Simulation summary

tetragonal PbTiO3 (space group P4mm), Ru on Ti's site, with the pure elements as reservoirs
functional: rev-vdW-DF2 with HSE06 band edges
remark: not checked against measurements
energy of defect formation with the Fermi level at the gap centre: 7.42 eV
most stable charge state with the Fermi level at midgap: 0.00 e

Heusler Rh2CuSn, after r2SCAN structural relaxation
functional: r²SCAN
ballistic conductance per unit area across the (001) plane: 0.586 ×10¹⁵ S/m²
ballistic conductance per unit area across the (110) plane: 0.537 ×10¹⁵ S/m²
ballistic conductance per unit area across the (111) plane: 0.556 ×10¹⁵ S/m²

two-atom system of uncharged Zn and Ba in free space, lowest-energy state found, zero impact parameter, as a function of c.m. collision energy
functional: scalar-relativistic LDA
remark: not checked against measurements
classical turning point at 1 eV: 2.466 Å
classical turning point at 3 eV: 2.108 Å
classical turning point at 10 eV: 1.737 Å
classical turning point at 30 eV: 1.433 Å
classical turning point at 100 eV: 1.125 Å
classical turning point at 300 eV: 0.884 Å

Ti-doped polar orthorhombic ZrO2 (Pca2₁) with Ti on 6.25% of cation sites, in-plane cell vectors of the polar phase's (001) plane scaled by -3% biaxial strain, own orientation of lowest energy, one special quasi-random Zr30Ti2O64 cell
functional: r²SCAN
remark: not checked against measurements
short lattice constant of the pseudocubic cell: 4.901 Å
middle pseudocubic lattice parameter: 5.129 Å
largest pseudocubic lattice parameter: 5.334 Å